formula, case, theory, result
gaseous BH2Me⁺, "doublet, cation of: methylborane", ωB97X-D3(BJ), minimum center–ligand bond length r(B–H) 1.176 angstrom; center-to-ligand d_max(B–H) 1.233 angstrom; B-C internuclear distance 1.612 angstrom; smallest carbon–boron–hydrogen angle 91 deg; maximum C–B–H valence angle 133 deg; H-B-H bond angle 136 deg
gaseous BH2(vinyl)⁺, "doublet, cation of: vinylborane", ωB97X-D3(BJ), minimum center–ligand bond length r(B–H) 1.188 angstrom; center-to-ligand d_max(B–H) 1.201 angstrom; center-to-ligand B-C separation 1.538 angstrom; smallest carbon–boron–hydrogen angle 114 deg; maximum C–B–H valence angle 123 deg; H-B-H bond angle 123 deg